Calculated properties

formula & case & method & remark & result \\
\hline
Re on CdZnTe2(110) & - & r2SCAN with HSE06 band edges & this method failed a lab check: a barrier's change between two contacts on one III–V crystal; this method failed a lab check: a barrier's change between two nitrides or other such compounds on Si or Ge & n-SBH 0.78 eV; p-SBH 0.69 eV \\
BaO-ended BaSnO$_3$(001) covered by Pt(001) & - & r2SCAN+rVV10 with HSE06 band edges & - & n-SBH 0.53 eV \\
Ba on GaSb(001) & - & r2SCAN with HSE06 band edges & this method failed a lab check: a barrier's change between two contacts on one III–V crystal; this method failed a lab check: a barrier's change between two nitrides or other such compounds on Si or Ge & n-SBH 0.13 eV; p-SBH 0.41 eV \\
Hf$_3$Te$_2$(001) [I4/mmm]/AgTaF$_6$(001) [P4$_2$/mcm] Schottky contact & - & r2SCAN+rVV10 with HSE06 band edges & this method failed a lab check: a barrier's change between two metals on one substrate & n-SBH 2.04 eV; p-SBH 3.16 eV \\
monolayer WSSe (Se side down) on NiTe2 & - & r2SCAN+rVV10 with HSE06 band edges & this method failed a lab check: a barrier's change between two contacts, against spectra & n-SBH 1.228 eV; p-SBH 0.702 eV \\
N in place of Ge at the interface of NiGe(010) on Ge(001) & 1.55×10¹⁴ per cm² & r2SCAN & another sort of site lies lower; the Fermi level reaches a band edge; an idealized interface; this method failed its lab check & n-type Schottky barrier Φ$_{Bn}$ 0.37 eV; barrier height for hole injection from the contact -0.01 eV \\
c-BN(110) contacted by Ir$_2$Si & - & r2SCAN with HSE06 band edges & this method failed its lab check & n-SBH 3.06 eV; p-SBH 2.72 eV \\
BP(001) contacted by ScPt$_3$ & - & r2SCAN with HSE06 band edges & this method failed its lab check & n-SBH 1.04 eV; p-SBH 0.90 eV \\
Ta(110) on MgF2(100) (rutile structure) & - & r2SCAN+rVV10 with HSE06 band edges & - & n-SBH 2.62 eV \\
ZnS(110) contacted by Mo & - & r2SCAN with HSE06 band edges & this method failed a lab check: a barrier's change between two contacts on one III–V crystal; this method failed a lab check: a barrier's change between two nitrides or other such compounds on Si or Ge & n-SBH 1.44 eV; p-SBH 1.92 eV \\
Hf3Si2 on Si(111), with segregated F & - & r2SCAN with HSE06 band edges & this method failed its lab check & n-SBH 0.33 eV; p-SBH 0.79 eV \\
AlP(110) contacted by Pd$_2$Si & - & r2SCAN with HSE06 band edges & this method failed a lab check: a barrier's change between two contacts on one III–V crystal; this method failed a lab check: a barrier's change between two nitrides or other such compounds on Si or Ge & n-SBH 0.89 eV; p-SBH 1.36 eV \\
PtSi(001) contact to Si(001) with arsenic substituted for silicon at the interface & 2D concentration of 0.84×10¹⁴ atoms per cm² & r2SCAN & a nearly equal site gives another shift; the Fermi level reaches a band edge; an idealized interface; this method failed its lab check & n-type Schottky barrier Φ$_{Bn}$ 0.60 eV; barrier height for hole injection from the contact 0.18 eV \\
InAlAs$_2$(110) contacted by Rh & - & r2SCAN with HSE06 band edges & this method failed a lab check: a barrier's change between two contacts on one III–V crystal; this method failed a lab check: a barrier's change between two nitrides or other such compounds on Si or Ge & n-SBH 0.65 eV; p-SBH 0.71 eV \\
C49-TiSi2 on Si(110), with segregated Zr & - & r2SCAN with HSE06 band edges & this method failed its lab check & n-SBH 0.40 eV; p-SBH 0.72 eV \\
GaAs with an a-Ta$_{0.9}$Sr$_{0.1}$O$_{2.35}$ overlayer & - & r2SCAN with hybrid band edges & a learned potential made the glass; this method failed its lab check & conduction band discontinuity ΔE$_c$ (positive if higher in Ta$_{0.9}$Sr$_{0.1}$O$_{2.35}$) 1.074 eV; valence band discontinuity ΔE$_v$ (positive if higher in GaAs) 3.429 eV \\
Ru2Si on BP(001) & - & r2SCAN with HSE06 band edges & this method failed a lab check: a barrier's change between two contacts on one III–V crystal; this method failed a lab check: a barrier's change between two nitrides or other such compounds on Si or Ge & n-SBH 1.41 eV; p-SBH 0.54 eV \\
diamond(110) contacted by Ta$_5$As$_4$ & - & r2SCAN with HSE06 band edges & this method failed its lab check & n-SBH 4.27 eV; p-SBH 1.03 eV \\
Fm-3m Au(111) on P42/mnm MgF2(100) & - & r2SCAN+rVV10 with HSE06 band edges & this method failed a lab check: a barrier's change between two metals on one substrate & n-SBH 3.39 eV; p-SBH 6.24 eV \\
H-terminated diamond(110) contacted by Ti$_3$Rh$_5$ & - & r2SCAN with HSE06 band edges & this method failed its lab check & n-SBH 4.66 eV; p-SBH 0.64 eV \\
TiAl$_3$(001) [I4/mmm]/BaSiN$_2$(010) [Cmce] Schottky contact & - & r2SCAN+rVV10 with HSE06 band edges & this method failed a lab check: a barrier's change between two metals on one substrate & n-SBH 3.68 eV; p-SBH 0.45 eV \\
Si with an a-Hf$_{0.8}$Si$_{0.2}$O$_2$ overlayer & - & r2SCAN with hybrid band edges & a learned potential made the glass; this method failed its lab check & conduction band discontinuity ΔE$_c$ (positive if higher in Hf$_{0.8}$Si$_{0.2}$O$_2$) 1.78 eV; valence band discontinuity ΔE$_v$ (positive if higher in Si) 3.702 eV \\
AlN(000$\bar{1}$) contacted by NiGa & - & r2SCAN with HSE06 band edges & this method failed its lab check & n-SBH 2.40 eV; p-SBH 3.21 eV \\
TiH$_2$(101) [I4/mmm]/Ba$_3$GeO(010) [Pnma] Schottky contact & - & r2SCAN+rVV10 with HSE06 band edges & this method failed a lab check: a barrier's change between two metals on one substrate & n-SBH 0.56 eV; p-SBH 0.02 eV \\